Simulation summary

Q: What does the Bethe-Salpeter equation (on r2SCAN's bands) give for monoclinic NaCa(CN2)(N3) [P2/m, no. 10]?
A: The BSE binding energy of the lowest singlet exciton is 1.869 eV, the E(first bright exciton) − E(S_1) is 1039 meV, the total oscillator strength f_tot of the first bright exciton is 0.39 per nm³, the oscillator strength of the first bright exciton along its strongest polarization direction is 1.2 per nm³ and the singlet–triplet exchange splitting of the lowest exciton is 1068.8 meV.

Q: What does the Bethe-Salpeter equation (on r2SCAN's bands) give for SbF3 [C2]?
A: The BSE binding energy of the lowest singlet exciton is 1.481 eV, the E(first bright exciton) − E(S_1) is 0.000 meV, the total oscillator strength f_tot of the first bright exciton is 7.80 per nm³, the oscillator strength of the first bright exciton along its strongest polarization direction is 23.4 per nm³ and the singlet–triplet exchange splitting of the lowest exciton is 1115.0 meV.

Task: estimate the the Bethe-Salpeter equation (on r2SCAN's bands) result for rhombohedral LuScS3 [R3c, no. 161].
Answer: BSE binding energy of the lowest singlet exciton 0.211 eV, E(first bright exciton) − E(S_1) 0.000 meV, total oscillator strength f_tot of the first bright exciton 0.74 per nm³, oscillator strength of the first bright exciton along its strongest polarization direction 2.2 per nm³ and singlet–triplet exchange splitting of the lowest exciton 32.9 meV

Task: estimate the the Bethe-Salpeter equation (on r2SCAN's bands) result for Ca(NH2)Br [Imma].
Answer: BSE binding energy of the lowest singlet exciton 0.663 eV, E(first bright exciton) − E(S_1) 0.000 meV, total oscillator strength f_tot of the first bright exciton 0.85 per nm³ and oscillator strength of the first bright exciton along its strongest polarization direction 2.5 per nm³

Q: What does the Bethe-Salpeter equation (on r2SCAN's bands) give for orthorhombic KCu2NbS4 [Ama2, no. 40]?
A: The BSE binding energy of the lowest singlet exciton is 0.510 eV and the singlet–triplet exchange splitting of the lowest exciton is 64.0 meV.

Q: What does the Bethe-Salpeter equation (on r2SCAN's bands) give for trigonal LiSr2MnH6 [P-3m1, no. 164]?
A: The BSE binding energy of the lowest singlet exciton is 1.101 eV, the energy of the first non-dark singlet exciton relative to the lowest singlet is 584 meV and the singlet–triplet exchange splitting of the lowest exciton is 410.4 meV.

Task: estimate the the Bethe-Salpeter equation (on r2SCAN's bands) result for CeNF [P4/nmm].
Answer: BSE binding energy of the lowest singlet exciton 0.437 eV, E(first bright exciton) − E(S_1) 0.000 meV, total oscillator strength f_tot of the first bright exciton 1.70 per nm³, oscillator strength of the first bright exciton along its strongest polarization direction 2.5 per nm³ and singlet–triplet exchange splitting of the lowest exciton 75.3 meV

Q: What does the Bethe-Salpeter equation (on r2SCAN's bands) give for CaTiO3 [R3c] (gap: HSE06)?
A: The BSE binding energy of the lowest singlet exciton is 0.686 eV, the E(first bright exciton) − E(S_1) is 228 meV, the energy of the first non-dark singlet exciton relative to the lowest singlet is 0.000 meV and the singlet–triplet exchange splitting of the lowest exciton is 108.2 meV.